According to DFT-PBEsol, Pb3Si5C4Ge4 (Pm, no. 6) has a mean density of states in a window of roughly ±0.4 eV centred on EF of 0.316 states/eV per atom.